DFT results

DFT-HSE06 gives the (1 1 0) ordered GaP₀.₅As₀.₅ surface (Pca2₁) (9.6 Å thick) a theoretical E_g of 1.17 eV. Experiment gives bulk GaP0.5As0.5 (alloy, F-43m) a band gap of 2.05 eV.
rVV10 predicts that Pb₂Se₄Sn (Cm) has a D(E) averaged from about 0.4 eV below to about 0.4 eV above E_F of 0.315 states/eV per atom.